DFT results

We ran PW91 on trigonal Tl4V2O7 [P-3m1] (-1% uniaxial strain parallel to [1-100]) (remark: doubtful) and found that its average electron effective mass is 1.26 m₀.

When trigonal ordered AlAs0.5Sb0.5 [P3m1] is calculated with DFT (PBEsol) (remark: doubtful: the gap is so narrow that the bands may be inverted), the average electron effective mass is 0.10 m₀.

When monoclinic In2Ga3AlP6 [Cm] is calculated with DFT (PBEsol), the average electron effective mass is 0.21 m₀.

When La2Cl3Br3 [Pm] (+5.4% shear strain between [010] and [001]) is calculated with DFT (PBEsol) (remark: doubtful), the average electron effective mass is 4.06 m₀.

When HfCl4 [P2/c] is calculated with PBE+D3(BJ), the average electron effective mass is 2.72 m₀.

When tetragonal Ge2Si [I-4m2] (-1% (110) biaxial strain) is calculated with DFT-LDA (remark: doubtful: the gap is so narrow that the bands may be inverted), the average electron effective mass is 0.26 m₀.

We ran DFT (PBEsol) on Na2CdSnSe4 [I-42m] and found that its average electron effective mass is 0.18 m₀.

We ran r2SCAN+rVV10 on cubic SnTiO3 [Pm-3m] (remark: doubtful) and found that its average electron effective mass is 0.69 m₀.

We ran DFT-LDA on YSiGeNbS8 [I-4m2] and found that its average electron effective mass is 0.27 m₀.

We ran PW91 on rhombohedral B2CS [R3m] (pressurized to 4.5 GPa) and found that its average electron effective mass is 0.36 m₀.

We ran WC on LiAuTa2O6 [R3] (on the lattice of LiAgTa2O6) and found that its average electron effective mass is 1.52 m₀.

When BaSrTi2O6 [P4mm] is calculated with DFT (PBEsol), the average electron effective mass is 0.57 m₀.

We ran r2SCAN+D3(BJ) on hexagonal ZrSiC2 [P63mc] and found that its average electron effective mass is 0.50 m₀.

We ran DFT-LDA on rhombohedral Pb2ZrSnO6 [R3m] and found that its average electron effective mass is 0.34 m₀.

When orthorhombic YSc2Ga2N5 [Imm2] (keeping the YSc2In2N5 lattice) is calculated with DFT-LDA (remark: doubtful), the average electron effective mass is 0.16 m₀.

We ran DFT (PBE) on rhombohedral ordered In1.5Al0.5O3 [R3] ([11-20]–[0001] shear strain: +3%) and found that its average electron effective mass is 0.19 m₀.

We ran DFT (PBEsol) on cubic ordered Si0.5Ge0.5O2 [F-43m] and found that its average electron effective mass is 0.48 m₀.

When a sheet of BiSbSeTe2 (uniaxially strained in-plane by +1.6%, normal to a shortest lattice vector) is calculated with RPBE+D3, the average electron effective mass is 0.10 m₀.

When AlGa3O6 [Cm] (+2% biaxial strain in the (010) plane) is calculated with TPSS, the average electron effective mass is 0.26 m₀.

When Pb3SeO6 [Cmcm] (on the lattice of Pb3SO6) is calculated with r2SCAN meta-GGA, the average electron effective mass is 0.49 m₀.

When monoclinic ordered GeS0.25Se0.5Te0.25 [Pm] (+1.5% uniaxial strain parallel to [010]) is calculated with rev-vdW-DF2 (remark: doubtful), the average electron effective mass is 0.28 m₀.

We ran DFT (PBE) on rhombohedral GaBP2 [R3m] ((0001) plane strained biaxially by +1.6%, remaining dimensions unchanged) and found that its average electron effective mass is 0.34 m₀.

When a sheet of AlSe (keeping the GaSe lattice) is calculated with r2SCAN meta-GGA, the average electron effective mass is 0.49 m₀.

When ZnO [F-43m] is calculated with DFT-LDA, the average electron effective mass is 0.12 m₀. When ZnO (hexagonal (C6v), P63mc) is measured, the electron mass is 0.28 m_e (single crystal).

When cubic ScGe2TaO6 [Fm-3m] is calculated with DFT (PBE), the average electron effective mass is 0.29 m₀.

We ran DFT (PBE) on rhombohedral CaCdF4 [R-3m] (+1.5% (10-10) biaxial strain) and found that its average electron effective mass is 0.56 m₀.

When rhombohedral GaP [R-3m] (pressurized to 12 GPa) is calculated with DFT (PBEsol), the average electron effective mass is 0.26 m₀. As measured, GaP (F-43m) at ambient pressure has an electron mass of 0.35 m_e (298 K).

When TiO2(B) is calculated with DFT-LDA, the average electron effective mass is 1.95 m₀. As measured, TiO2 (anatase, I41/amd) has an electron mass of 1 m_e (approximate).

We ran GLLB-SC on trigonal Hf3SnS8 [P-3m1] and found that its average electron effective mass is 0.57 m₀.

When YSc2In2N5 [Imm2] (+1% uniaxial strain along [100], other dimensions held) is calculated with DFT (PBE), the average electron effective mass is 0.28 m₀.

When zinc-blende CdS [F-43m] (+3% (111) biaxial strain) is calculated with DFT-LDA, the average electron effective mass is 0.08 m₀. When unstrained CdS (hexagonal, P63mc) is measured, the electron mass is 0.21 m_e.

When trigonal Mg2Cd4S3Se3 [P3m1] (pressurized to 6 GPa) is calculated with DFT (PBEsol), the average electron effective mass is 0.15 m₀.